Computed values

r²SCAN gives the tetragonal Al2BP2As (100) surface (I-4m2) (3.6 Å film) a surface energy of 0.65 J/m².
HSE predicts that hexagonal Ti2W3N5 (P-6m2) has a density of states within about 0.4 eV of the Fermi level of 0.207 states/eV per atom.